Compound  Space group  Case  Theory  Remark  Result  experiment
AlGaN2  Pmc2_1, No. 26  (010)-oriented surface  G0W0@r²SCAN, with the vacuum from r²SCAN  -  quasiparticle ionisation energy (IE) from G_0W_0 7.39 eV; G0W0 electron affinity 2.53 eV  -
PbFCl-type lanthanum fluoride sulfide  -  (100)-oriented surface, atoms: as cut  band alignment in G0W0 (on r²SCAN's bands)  -  quasiparticle ionisation energy (IE) from G_0W_0 5.05 eV; G0W0 electron affinity 2.02 eV  -
BiWSbO6  C2  (100) surface  band alignment in G0W0 (on r²SCAN's bands)  a learned potential puts a cut that couldn't be used 0.12 J/m² lower  quasiparticle ionisation energy (IE) from G_0W_0 7.98 eV; G0W0 electron affinity 5.09 eV; E_v(GaAs) − E_v (G0W0, lowest-energy facet) 2.24 eV; limiting band-offset barrier for carriers from GaAs (G₀W₀) -0.92 eV; G0W0 conduction band offset relative to GaAs for the most stable surface -0.92 eV  -
rock-salt BaTe  Fm-3m  (100) surface  band alignment in G0W0 (on r²SCAN's bands)  -  quasiparticle ionisation energy (IE) from G_0W_0 5.56 eV; E_vac − E_CBM (G0W0, most stable face) 2.53 eV  BaTe (cubic, Fm-3m): ionisation energy 4.8 eV (298 K, photoelectric threshold), electron affinity 1.43 eV (298 K)
NbLaBa2O6  C2/m, No. 12  (111)-oriented surface  band alignment in G0W0 (on r²SCAN's bands)  -  quasiparticle ionisation energy (IE) from G_0W_0 6.61 eV; E_vac − E_CBM (G0W0, most stable face) 1.66 eV  -
8H-zinc(II) sulfide  -  (11-20)-oriented surface  band alignment in G0W0 (on r²SCAN's bands)  -  quasiparticle ionisation energy (IE) from G_0W_0 7.35 eV; G0W0 electron affinity 3.61 eV  ZnS (cubic, F-43m): electron affinity 3.9 eV (298 K); ZnS (phase not stated): ionisation energy 7.5 eV (photothreshold)
α-SrSiO3  C2/c  (10-1) surface, atoms: as cut  band alignment in G0W0 (on r²SCAN's bands)  -  quasiparticle ionisation energy (IE) from G_0W_0 9.57 eV; G0W0 electron affinity 1.69 eV  -
Al2ZnGeN4  Pmn2_1, No. 31  (010)-oriented surface  band alignment in G0W0 (on r²SCAN's bands)  about 0.6 eV less on a face of like energy  quasiparticle ionisation energy (IE) from G_0W_0 7.63 eV; E_vac − E_CBM (G0W0, most stable face) 2.72 eV  -